compound, system, theory, remark, ionization potential [eV]
ordered Hf0.5Zr0.5Se2, "freestanding sheet, biaxially strained in plane by +0.8%", HSE06@PBE, -, 6.0
Ga4Se3S, sheet, PBE+D3(BJ), doubtful, 6.0
InS, "sheet, +1.5% biaxial strain in its plane", MS2, -, 6.5
GeSe, "freestanding sheet, biaxially strained in plane by +1.6%", GGA-PBE, -, 4.5
GaS, sheet, PBE+D3, -, 6.2
BiSbS3, freestanding sheet, GGA-PBE, doubtful, 6.2
InTe, sheet, GGA-PBE, -, 5.4
Sc2Sb2SeS3Te2, freestanding sheet, GGA-PBEsol, doubtful, 6.1
PbGeO2, freestanding sheet, WC, -, 4.6
Sb2SeTe2, sheet, r2SCAN meta-GGA, doubtful, 5.7
ordered Hf0.5Zr0.5S2, "freestanding sheet, biaxially strained in plane by +3%", PW91, -, 6.7
ZrSnS4, sheet, HSE06@PBE, -, 7.1